crystal; system; method; remark; log10 r (r in s⁻¹ per free site), from the gas phase at 1 Torr and 1100 °C; log10 r (r in s⁻¹ per free site), from the gas phase at 1 Torr and 1350 °C; log10 r (r in s⁻¹ per free site), from the gas phase at 1 Torr and 1600 °C; log10 k_ads→TS (k in s⁻¹) at 1100 °C; log10 k_ads→TS (k in s⁻¹) at 1350 °C; log10 k_ads→TS (k in s⁻¹) at 1600 °C
H-covered 4H-SiC(0001) with bilayer steps, apart from the reacting sites; "reaction SiH2Cl2(g) → SiHCl2* + H* (dissociative adsorption; SiHCl2 goes to the C atom and H to the Si atom) at an atom of a step's edge and the lower terrace's nearest (bare C and bare Si), surface supercell of 2.62 nm²"; transition-state theory on rev-vdW-DF2//r2SCAN+rVV10; "r2SCAN+rVV10 missed its lab check on barriers; a barrierless path may exist; a lower path may exist"; 2.7; 2.6; 2.5; 11.8; 11.9; 11.9